DFT results

HISS gives CoNi₂Au₆Ga₆ [R3] (remark: doubtful: it includes the strain energy of another functional's geometry) a ΔE_mix vs. P3m1 CoAu₂Ga₂ and P3m1 NiAu₂Ga₂ of 120.8 meV/atom.